First-principles data

* triclinic K₃Rb₂CsTeS₂Se₃ (P1): DFT (r2SCAN) electron band mass 0.41 mₑ
* LiCNS (R3m): DFT (LDA) electron band mass 1.14 mₑ
* tetragonal BiCa₄Se₂I (I4/mmm): HLE16 electron band mass 0.48 mₑ
* K2SnBrI3 (Immm): HLE16 electron band mass 0.21 mₑ
* SnHgSeTe (P63mc): MS1 (remark: doubtful) electron band mass 0.31 mₑ
* monoclinic ordered SrSb₀.₅As₂.₅ (Cm): r2SCAN+D3(BJ) electron band mass 0.29 mₑ
* rhombohedral CuCNTe (R3m): DFT (r2SCAN) electron band mass 0.67 mₑ
* AgSbO2 (Pnma): DFT-PBEsol electron band mass 0.93 mₑ
* monoclinic InCuSO (C2/m): DFT (r2SCAN) electron band mass 0.30 mₑ
* tetragonal Sr₃BaSb₂O (I4mm): DFT (r2SCAN) electron band mass 0.23 mₑ
* trigonal ordered Hf₀.₈Zr₀.₂S₁.₂Se₀.₈ (P3m1): r2SCAN+D3(BJ)-ATM electron band mass 0.66 mₑ
* tetragonal HgBeS₂ (P4̄m2): DFT (r2SCAN) electron band mass 0.19 mₑ